Within DFT (r2SCAN), a Zn atom (bonded to 4 O; 3.07 Å from the defect) at an O vacancy (charge 0; the missing O was bonded to 2 Ga and 1 Zn; nearest metals Ga at 1.5 Å, Ga at 1.6 Å, Zn at 1.9 Å, Zn at 3.1 Å and Ga at 3.7 Å) in amorphous InGaZnO4 of low density (5.24 g/cm³) (remark: such values missed their lab check; a learned potential made the glass) is found to have a QCC C_Q for Zn-67 of 29.0 MHz and a η (EFG) of 0.80.
Within LAK on r²SCAN geometries, a Zn atom (bonded to 5 O; 2.57 Å from the defect) at an O vacancy holding two H (charge +2; as one H on metal and a hydroxyl; the missing O was bonded to 2 In and 2 Ga; nearest metals Ga at 1.8 Å, Ga at 2.2 Å, In at 2.4 Å, In at 2.5 Å and Zn at 3.5 Å) in a-InGaZnO (In:Ga:Zn = 4:2:3) (remark: such values missed their lab check; a learned potential made the glass) is found to have a QCC C_Q for Zn-67 of 22.6 MHz.
Within DFT (r2SCAN), a Zn atom (bonded to 4 O; 3.34 Å from the defect) at interstitial H (charge -1; as H on metal; nearest metals Ga at 1.6 Å, Zn at 2.0 Å, Zn at 2.1 Å, Zn at 3.2 Å and Zn at 3.3 Å) in a-InGaZnO (In:Ga:Zn = 1:3:6) (remark: such values missed their lab check; a learned potential made the glass; usually not the lowest form at this charge) is found to have a QCC C_Q for Zn-67 of -12.9 MHz and a η (EFG) of 0.65.
A Zn atom (neighbours O at 2.02, 2.08, 2.19 and 2.40 Å; H at 1.58 Å; nearest metal Zn at 2.81 Å; 1.58 Å from the defect) at interstitial H (charge -1; as H on metal; nearest metals Zn at 1.6 Å, Ga at 2.2 Å, Zn at 2.7 Å, Ga at 2.9 Å and In at 3.0 Å) in amorphous In-Ga-Zn oxide (In:Ga:Zn = 1:3:2) was studied in LAK on r²SCAN geometries (remark: such values missed their lab check; a learned potential made the glass; usually not the lowest form at this charge), where its QCC C_Q for Zn-67 equals -35.5 MHz and its η (EFG) equals 0.83.
A Zn atom (bonded to 5 O; 2.55 Å from the defect) at interstitial H (charge +1; as a hydroxyl; nearest metals Ga at 2.4 Å, Zn at 2.5 Å, Zn at 2.5 Å, Ga at 2.7 Å and Ga at 2.8 Å) in amorphous Ga-Zn oxide (Ga:Zn = 2:1) was studied in DFT (r2SCAN) (remark: such values missed their lab check; a learned potential made the glass), where its QCC C_Q for Zn-67 equals -26.6 MHz and its η (EFG) equals 0.48.
A Zn atom (bonded to 4 O; 2.71 Å from the defect) at an O vacancy (charge +2; the missing O was bonded to 1 Ga and 3 Zn; nearest metals Ga at 2.1 Å, Zn at 2.2 Å, Zn at 2.3 Å, Zn at 2.7 Å and Zn at 3.2 Å) in a-InGaZnO (In:Ga:Zn = 2:1:2) was studied in LAK on r²SCAN geometries (remark: such values missed their lab check; a learned potential made the glass; includes a lasting rearrangement of the glass), where its QCC C_Q for Zn-67 equals -31.0 MHz.
Within LAK on r²SCAN geometries, a Zn atom (bonded to 4 O; 2.39 Å from the defect) at interstitial H (charge +1; as a hydroxyl; nearest metals Zn at 2.4 Å, In at 2.7 Å, Ga at 2.8 Å, In at 2.8 Å and Zn at 3.0 Å) in a-InGaZnO (In:Ga:Zn = 5:1:3) (remark: such values missed their lab check; a learned potential made the glass) is found to have a QCC C_Q for Zn-67 of 19.4 MHz.
A Zn atom (bonded to 4 O and 1 H; to 5 O without the defect; 1.85 Å from the defect) at interstitial H (charge -1; as H on metal; nearest metals Ga at 1.8 Å, Zn at 1.9 Å, In at 2.0 Å, Ga at 3.3 Å and Zn at 3.7 Å) in amorphous In-Ga-Zn oxide (In:Ga:Zn = 2:2:1) was studied in DFT (r2SCAN) (remark: such values missed their lab check; a learned potential made the glass; usually not the lowest form at this charge), where its QCC C_Q for Zn-67 equals 22.0 MHz and its η (EFG) equals 0.66.
A Zn atom (bonded to 4 O; 3.23 Å from the defect) at an O vacancy holding one H (charge +1; as H on metal; the missing O was bonded to 1 In, 1 Ga and 1 Zn; nearest metals Ga at 1.6 Å, In at 2.1 Å, Zn at 2.4 Å, Zn at 3.2 Å and Zn at 3.3 Å) in a-InGaZnO (In:Ga:Zn = 1:1:2) was studied in DFT (r2SCAN) (remark: such values missed their lab check; a learned potential made the glass; the sign means little, as η is near 1), where its QCC C_Q for Zn-67 equals 33.0 MHz and its η (EFG) equals 0.92.
A Zn atom (bonded to 4 O at 1.95 to 2.05 Å) (the higher in coupling of 2 such) in amorphous In-Zn oxide (In:Zn = 2:1) (defect-free, quenched sample 1) was studied in LAK on r²SCAN geometries (remark: such values missed their lab check; a learned potential made the glass), where its QCC C_Q for Zn-67 equals 20.0 MHz.
Within r²SCAN with semicore states, a Zn atom (bonded to 5 O at 1.96 to 2.12 Å) in non-crystalline Ga-Zn oxide of metal composition Ga:Zn = 5:1 (pristine structure from quench run 1) (remark: such values missed their lab check; a learned potential made the glass) is found to have a QCC C_Q for Zn-67 of 28.3 MHz.
Within LAK on r²SCAN geometries, a Zn atom (bonded to 5 O; to 4 O without the defect; 3.97 Å from the defect) at an O vacancy holding one H (charge -1; as H on metal; the missing O was bonded to 3 Ga; nearest metals Ga at 1.4 Å, Zn at 2.0 Å, Ga at 2.3 Å, Zn at 3.0 Å and Ga at 3.2 Å) in amorphous In-Ga-Zn oxide (In:Ga:Zn = 1:2:1) (remark: such values missed their lab check; a learned potential made the glass; metals trap two of the electrons, and in HSE06 such forms are almost never as stable as charge +1; the sign means little, as η is near 1) is found to have a QCC C_Q for Zn-67 of 32.8 MHz.
A Zn atom (with a share of the trapped electrons; neighbours O at 1.92, 2.01 and 2.16 Å; nearest metal Ga at 2.39 Å; 2.51 Å from the defect) at interstitial H (charge -1; as a hydroxyl; nearest metals Ga at 2.4 Å, Zn at 2.5 Å, Zn at 2.5 Å, Zn at 2.6 Å and Zn at 3.0 Å) in non-crystalline Ga-Zn oxide of metal composition Ga:Zn = 1:5 was studied in DFT (r2SCAN) (remark: such values missed their lab check; a learned potential made the glass; it may ionize in a larger cell; metals trap two of the electrons, and in HSE06 such forms are almost never as stable as charge +1; includes a lasting rearrangement of the glass), where its QCC C_Q for Zn-67 equals -18.8 MHz and its η (EFG) equals 0.72.
Within DFT (r2SCAN), a Zn atom (bonded to 4 O; to 5 O without the defect; 3.96 Å from the defect) at an O vacancy holding one H (charge +1; as H on metal; the missing O was bonded to 1 In and 3 Zn; nearest metals Zn at 1.6 Å, Zn at 2.3 Å, In at 2.3 Å, Zn at 2.9 Å and Zn at 3.6 Å) in non-crystalline In-Zn oxide of metal composition In:Zn = 1:2 (remark: such values missed their lab check; a learned potential made the glass; includes a lasting rearrangement of the glass) is found to have a QCC C_Q for Zn-67 of 16.6 MHz and a η (EFG) of 0.65.
Within DFT (r2SCAN), a Zn atom (with a share of the trapped electrons; neighbours O at 1.92 and 1.99 Å; nearest metal In at 2.63 Å; 1.77 Å from the defect) at an O vacancy holding one H (charge -1; as H on metal; the missing O was bonded to 1 In and 3 Zn; nearest metals Zn at 1.6 Å, Zn at 1.8 Å, In at 2.0 Å, Zn at 2.1 Å and Zn at 3.5 Å) in a-InGaZnO (In:Ga:Zn = 1:1:4) (remark: such values missed their lab check; a learned potential made the glass; it may ionize in a larger cell; metals trap two of the electrons, and in HSE06 such forms are almost never as stable as charge +1) is found to have a QCC C_Q for Zn-67 of 43.6 MHz and a η (EFG) of 0.42.
A Zn atom (bonded to 4 O; 3.46 Å from the defect) at an O vacancy (charge 0; the missing O was bonded to 1 Ga and 3 Zn; nearest metals Zn at 1.5 Å, Ga at 1.7 Å, Zn at 2.0 Å, Zn at 3.1 Å and Zn at 3.2 Å) in amorphous Ga-Zn oxide (Ga:Zn = 1:2) was studied in HSE06 on r²SCAN geometries (remark: such values missed their lab check; a learned potential made the glass), where its QCC C_Q for Zn-67 equals 17.9 MHz.
Within DFT (r2SCAN), a Zn atom (neighbours O at 1.85, 1.87 and 1.99 Å; nearest metal Zn at 3.10 Å; 1.89 Å from the defect) at an O vacancy (charge +2; the missing O was bonded to 3 In and 1 Zn; nearest metals Zn at 1.9 Å, In at 2.3 Å, In at 2.4 Å, In at 2.6 Å and In at 3.4 Å) in a-InGaZnO (In:Ga:Zn = 3:1:2) (remark: such values missed their lab check; a learned potential made the glass; includes a lasting rearrangement of the glass) is found to have a QCC C_Q for Zn-67 of 49.1 MHz and a η (EFG) of 0.66.
Within r²SCAN with semicore states, a Zn atom (bonded to 4 O at 1.92 to 1.98 Å) in a-InGaZnO (In:Ga:Zn = 2:1:3) (pristine structure from quench run 1) (remark: such values missed their lab check; a learned potential made the glass) is found to have a QCC C_Q for Zn-67 of 12.3 MHz.
Within HSE06 on r²SCAN geometries, a Zn atom (bonded to 4 O at 1.92 to 2.11 Å) in non-crystalline In-Zn oxide of metal composition In:Zn = 1:5 (pristine structure from quench run 1) (remark: such values missed their lab check; a learned potential made the glass) is found to have a QCC C_Q for Zn-67 of 30.3 MHz.
Within DFT (r2SCAN), a Zn atom (bonded to 4 O at 1.95 to 2.01 Å) in amorphous In-Zn oxide (In:Zn = 1:1) (defect-free, quenched sample 2) (remark: such values missed their lab check; a learned potential made the glass) is found to have a QCC C_Q for Zn-67 of 33.5 MHz and a η (EFG) of 0.30.
Within LAK on r²SCAN geometries, a Zn atom (bonded to 4 O; 3.01 Å from the defect) at interstitial H (charge +1; as a hydroxyl; nearest metals Ga at 2.4 Å, In at 2.5 Å, Zn at 2.6 Å, In at 2.6 Å and Zn at 3.0 Å) in amorphous In-Ga-Zn oxide (In:Ga:Zn = 2:1:1) (remark: such values missed their lab check; a learned potential made the glass) is found to have a QCC C_Q for Zn-67 of -15.0 MHz.
A Zn atom (bonded to 5 O; 3.77 Å from the defect) at interstitial H (charge -1; as H on metal; nearest metals Ga at 1.6 Å, Zn at 2.5 Å, Ga at 2.7 Å, In at 2.9 Å and In at 3.3 Å) in a-InGaZnO (In:Ga:Zn = 1:4:1) was studied in DFT (r2SCAN) (remark: such values missed their lab check; a learned potential made the glass; usually not the lowest form at this charge), where its QCC C_Q for Zn-67 equals 24.3 MHz and its η (EFG) equals 0.26.
Within DFT (r2SCAN), a Zn atom (bonded to 4 O; 3.81 Å from the defect) at an O vacancy holding one H (charge +1; as H on metal; the missing O was bonded to 1 In and 3 Zn; nearest metals Zn at 1.9 Å, In at 2.1 Å, Zn at 2.3 Å, Zn at 2.8 Å and Zn at 3.2 Å) in non-crystalline In-Zn oxide of metal composition In:Zn = 1:3 (remark: such values missed their lab check; a learned potential made the glass) is found to have a QCC C_Q for Zn-67 of 51.0 MHz and a η (EFG) of 0.18.
A Zn atom (bonded to 4 O at 1.90 to 2.04 Å) in a-InGaZnO (In:Ga:Zn = 3:1:1) (pristine structure from quench run 1) was studied in r²SCAN with semicore states (remark: such values missed their lab check; a learned potential made the glass), where its QCC C_Q for Zn-67 equals 28.5 MHz.
Within LAK on r²SCAN geometries, a Zn atom (neighbours O at 1.90, 1.90, 2.04 and 2.22 Å; nearest metal Zn at 2.88 Å; 2.04 Å from the defect) at an O vacancy (charge +2; the missing O was bonded to 1 In and 3 Zn; nearest metals Zn at 2.0 Å, In at 2.3 Å, Zn at 2.4 Å, Zn at 2.5 Å and In at 3.6 Å) in a-InGaZnO (In:Ga:Zn = 5:1:6) (remark: such values missed their lab check; a learned potential made the glass) is found to have a QCC C_Q for Zn-67 of 52.8 MHz and a η (EFG) of 0.44.